DFT results

CuGe2 (Fmmm) by DFT (PBEsol) => DOS within ~0.4 eV of EF 0.349 states/eV per atom